compound  space group  theory  largest atomic moment [μB]  magnetisation [T]  size of the spin polarisation at Fermi level [%]  lead of parallel spins over the best other order [meV per magnetic atom]
MnPtAs  P4/nmm  DFT-PBE  3.69  0.93  34  31
YCo4B4  P42/n  DFT-r2SCAN  0.25  0.00  0.0  -24